Calculated properties

Formula & System & Method & Remark & Result \\
\hline
otherwise hydrogen-terminated Si(111) surface & band of the antisymmetric deformation of SiH3 bonded to Si (2 modes per cell) at the reacting site after the step SiH4(g) → SiH3* + H* (at two neighbouring top atoms (bare Si and bare Si)), 1.2 nm² per periodic cell & r²SCAN+rVV10 & the product may have lower forms & intensity-weighted mean harmonic frequency 936 cm^-1; harmonic wavenumber with deuterium substituted for hydrogen 671 cm^-1 \\
monoclinic hafnia & S_O–H_i center, charge +3, at a 3-fold site of O, C1 symmetry, local vibrational mode: the 2nd highest of 2, a bend or wag of H across its bond to O & RPBE at r²SCAN's lattice & - & wave number within the harmonic approximation 888 cm^-1 \\
(0001) face of beta-Si3N4 carrying 6.0 NH2 sites and 6.0 NH sites per nm² & band of the antisymmetric N-H stretch of weakly hydrogen-bonded NH2 bonded to Si (2 modes per cell) at the reacting site after the step N-MoF5* + N2H4 → N-MoF4(NHNH2)* + HF (earlier: MoF6 binds at N-H and loses F as HF; one surface proton had also moved), 1.5 nm² per periodic cell & rev-vdW-DF2 & such values missed their lab check in r2SCAN+rVV10; the product may have lower forms & intensity-weighted mean harmonic frequency 3495 cm^-1 \\
alpha-cristobalite SiO2 (101) surface carrying 4.9 × 10¹⁴ single silanols/cm² & band of the O-H stretch of OH bonded to Hf (the lower in wavenumber of 2 such; one mode per cell) at the reacting site after the step Hf-O-H* + SiCl4 → Hf-O-SiCl3* + HCl (earlier: HfCl4 binds at O-H and loses Cl as HCl, then H2O replaces the grafted group's Cl with OH, releasing HCl (three times)), 1.6 nm² per periodic cell & rev-vdW-DF2 & such values missed their lab check in r2SCAN+rVV10; the product may have lower forms & wave number (harmonic) 3688 cm^-1 \\